Simulation summary

Crystal & System & Functional & Remark & Result \\
\hline
transition structure for PtH(SH)Cl2(CO)2 formation from PtCl2(CO)2 and H2S by gas-phase oxidative addition & singlet-state reaction & ωB97X-D3(BJ) & - & imaginary frequency magnitude 823 1/cm; net Hirshfeld charge on the first reactant moiety -0.04 e \\
WO2ClI + HI → WO2I2 + HCl protolysis transition state in the gas phase & singlet-state reaction & ωB97X-D3(BJ) & - & imaginary frequency magnitude 640 1/cm; net Hirshfeld charge on the first reactant moiety -0.17 e \\
transition state of the gas-phase reaction Ru(acac)2(CO) + SiH3OH → RuH(OSiH3)(acac)2(CO) & singlet path; second reactant: a molecular model of a lone silanol, in its smallest model; surface modeled: silica; acac: acetylacetonate & ωB97X-D3(BJ) & - & imaginary frequency magnitude 260 1/cm; d(C–H) of the additional bond between the reactants 1.39 Å; MBO of the extra C–H bond between the two reactants 0.36; net Hirshfeld charge on the first reactant moiety 0.41 e \\
transition structure for IrH(CH3O)Cl(CO)2 formation from IrCl(CO)2 and CH3OH by gas-phase oxidative addition & singlet-state reaction & ωB97X-D3(BJ) & - & imaginary frequency magnitude 1168 1/cm; net Hirshfeld charge on the first reactant moiety 0.06 e \\
SiCl(CH3)3 + HBr → SiBrCl(CH3)2 + CH4 protolysis transition state in the gas phase & singlet-state reaction & ωB97X-D3(BJ) & - & imaginary frequency magnitude 322 1/cm; d(Si–H) of the additional bond between the reactants 1.83 Å; MBO of the extra Si–H bond between the two reactants 0.17; net Hirshfeld charge on the first reactant moiety 0.29 e \\
second transition structure in the aqueous cleavage of the Hf-O bond of Hf(OH)2F-OHf(OH)3 (a cluster model of HfO2) by H2O2 whose O-O bond stays intact & 3 further explicit waters, etchant at 1 mol/L, a path on which the metal first binds the new group; at this point: H transfer & B3LYP-D4/C-PCM & - & imaginary frequency magnitude 63 1/cm \\
saddle point for the gas-phase SiH2I2 + Br → SiHI2 + HBr abstraction reaction & S = 1/2 pathway & ωB97X-D3(BJ) & - & imaginary frequency magnitude 1126 1/cm; d(Si–Br) of the additional bond between the reactants 3.39 Å; MBO of the extra Si–Br bond between the two reactants 0.17; net Hirshfeld charge on the first reactant moiety 0.16 e; net spin population on the first reactant fragment 0.59 \\
the transition state of the gas-phase protolysis SiCl4 + CH3SH → SiCl3SCH3 + HCl & singlet path & ωB97X-D3(BJ) & - & imaginary frequency magnitude 598 1/cm; net Hirshfeld charge on the first reactant moiety -0.31 e \\
the transition state of the gas-phase protolysis Rh(hfac)(CO)2 + N2H4 → Rh(NH2NH)(CO)2 + Hhfac & singlet path, step 1 of 2; Hhfac: hexafluoroacetylacetone (enol), hfac: hexafluoroacetylacetonate & ωB97X-D3(BJ) & - & imaginary frequency magnitude 67 1/cm; net Hirshfeld charge on the first reactant moiety -0.33 e \\
transition state of the gas-phase oxidative addition Ir(EtCp)(CO) + HCl → IrH(EtCp)Cl(CO) & reaction path with spin multiplicity 3 & ωB97X-D3(BJ) & - & imaginary frequency magnitude 242 1/cm; net Hirshfeld charge on the first reactant moiety 0.27 e; net spin population on the first reactant fragment 1.38 \\
second transition structure in the aqueous cleavage of the Zr-O bond of ZrF3-OZr(OH)3 (a cluster model of ZrO2) by H2O2 whose O-O bond stays intact & 3 further explicit waters, etchant at 1 mol/L, a path on which the metal first binds the new group; at this point: H transfer & B3LYP-D4/C-PCM & - & imaginary frequency magnitude 527 1/cm \\
WOF3I + HI → WOF2I2 + HF protolysis transition state in the gas phase & singlet-state reaction & ωB97X-D3(BJ) & - & imaginary frequency magnitude 662 1/cm; net Hirshfeld charge on the first reactant moiety 0.02 e \\
transition state of the gas-phase ligand exchange InF3 + Si(CH3)3(N(CH3)2) → In(N(CH3)2)F2 + SiF(CH3)3 & singlet-state reaction & ωB97X-D3(BJ) & - & imaginary frequency magnitude 102 1/cm; net Hirshfeld charge on the first reactant moiety -0.12 e \\
transition structure for RhH(SH)Cl(CO)2 formation from RhCl(CO)2 and H2S by gas-phase oxidative addition & singlet-state reaction & ωB97X-D3(BJ) & - & imaginary frequency magnitude 679 1/cm; net Hirshfeld charge on the first reactant moiety 0.09 e \\
activated complex in the gas-phase addition reaction between RuOF4 and HI that gives Ru(OH)F4I & singlet-state reaction & ωB97X-D3(BJ) & spin-contaminated & imaginary frequency magnitude 1509 1/cm; net Hirshfeld charge on the first reactant moiety -0.20 e; unsigned net spin population on reactant 1's atoms 0.00 \\
transition state of the gas-phase ligand exchange NbCp(CO)4 + AlH3 → NbH(CO)4 + AlH2Cp & singlet channel, step 1 out of 2 & ωB97X-D3(BJ) & - & imaginary frequency magnitude 154 1/cm; d(Nb–Al) of the additional bond between the reactants 3.01 Å; MBO of the extra Nb–Al bond between the two reactants 0.18; net Hirshfeld charge on the first reactant moiety 0.18 e \\